r2SCAN+rVV10 predicts that CsSnCl₅ (P1̄) has a volume of 28.9 Å³ per atom.

r2SCAN+rVV10 predicts that W₃TeSe₂S₃ (Cmc2₁) has an energy of formation of -0.67 eV per atom.

DFT-PBE predicts that BaPt (P6₃/mmc) has a net moment of 0.00 μB per atom.

DFT (r2SCAN) gives CuMnFeS₃ (Cm) a volume of 19.0 Å³ per atom.

DFT (r2SCAN) gives Co9Ni (P-3m1) a net moment of 1.71 μB per atom.

DFT (r2SCAN) gives CeMg2Ni (Cmcm) a net moment of 0.01 μB per atom.

DFT-PBEsol gives Ba₂Fe(CN)₆ (P3̄) (compare: mixture) a band gap in PBEsol of 3.95 eV.

DFT (r2SCAN) gives Mn2NiGe (P4/mmm) an energy above competing phases of 36 meV/atom and a states at Fermi level of 0.57 per eV per atom.

DFT (r2SCAN) predicts that CuNi₂Pd₃Te₄ (Cm) (nonmagnetic calculation) has a shear modulus of 22 GPa and a Young's modulus of 62 GPa.

DFT (r2SCAN) gives Li₁₀Mn₂O₇ (I4̄m2) a net moment of 0.00 μB per atom.

r2SCAN+U+rVV10 predicts that ZnFeCl₄ (R3̄m) has a density of 3.43 g/cm³ and an energy above competing phases of 9 meV/atom.

hybrid DFT (HSE06) gives CuSi2N3 (Imm2) a theoretical least direct gap of 3.40 eV.

r2SCAN+rVV10 predicts that Rb₂La₂Ti₃O₁₀ (I4/mmm) has a bulk modulus of 113 GPa.

DFT (r2SCAN) gives Rb₆Te₂O₉ (C2/c) a theoretical band gap of 1.56 eV.

DFT-PBE gives HfSnS₃ (Pnma) a density of 5.15 g/cm³, an energy above competing phases of -9 meV/atom and a cohesive energy of 4.89 eV/atom. Experimentally, it has a density of 5.578 g/cm³ (orthorhombic, calculated from X-ray cell).

DFT (r2SCAN) predicts that Sr₂Th₃Pa₂O₁₃ (R3̄m) has a volume of 14.7 Å³ per atom.

DFT-PBE predicts that Cs₂NaYH₆ (Fm3̄m) has an energy of formation of -0.27 eV per atom.

DFT (LDA) gives MgZnTi2O6 (R3) (compare: mixture) a volume in LDA of 9.89 Å³ per atom and a formation energy in LDA of -3.016 eV per atom.

hybrid DFT (HSE06) gives MgAl2O(BO3)2 (R-3c) a net moment of 0.00 μB per atom.

DFT-PBE predicts that lithium cyanide (LiCN) (Pnma) has a bulk modulus of 12 GPa.

r2SCANh predicts that Ca₄P₂O (I4/mmm) has an energy of formation of -1.92 eV per atom.

r2SCAN+rVV10 predicts that ordered Cs₀.₅Na₁.₅O (P3̄m1) has a theoretical band gap of 1.91 eV.

r2SCAN+rVV10 gives RbZn4As3 (P63/mmc) an energy of formation of -0.36 eV per atom.

r2SCAN+D4 predicts that AlN₄Cl₃ (C2/c) has a volume of 23.4 Å³ per atom.

hybrid DFT (HSE06) gives vanadium antimonate (VSbO₄) (Cmmm) a theoretical band gap of 2.53 eV.

r2SCAN+U gives orthorhombic perovskite CaCoO₃ (Pnma) a volume of 10.8 Å³ per atom.

DFT (r2SCAN) gives tantalum oxyphosphate (TaO(PO₄)) (P4/n) an energy of formation of -2.79 eV per atom.

DFT (r2SCAN) gives K3V(O2)4 (I-42m) (no spin) a volume of 14.2 Å³ per atom.

r2SCAN+rVV10 predicts that ZrTeSe (P3m1) has a net moment of 0.00 μB per atom.

r2SCAN+U predicts that manganese(III) oxide (Mn₂O₃) (C2/c) has an energy of formation of -1.98 eV per atom. When Mn2O3 (cubic, Ia-3) is measured, the formation enthalpy is -958 kJ/mol (298 K).

DFT (r2SCAN) predicts that boron nitride (BN) (P6̄m2) has a theoretical band gap of 0.00 eV. In the lab, BN (phase not stated) shows a band gap of 6.4 eV (300 K, indirect).

hybrid DFT (HSE06) predicts that calcite-type aluminum orthoborate has a theoretical band gap of 7.94 eV.